DFT results

r²SCAN+D3(BJ) predicts that ordered Cs0.5Rb0.5Br (P4/mmm) (remark: doubtful: it includes the strain energy of another functional's geometry) has a mixing energy relative to RbBr and CsBr in the Fm-3m structure of 13.49 meV/atom.